First-principles data

kochkarite (PbBi₄Te₇), -0.75% biaxial strain in the (0001) plane by PBE+D3(BJ) → average volume per atom 33.2 A^3/atom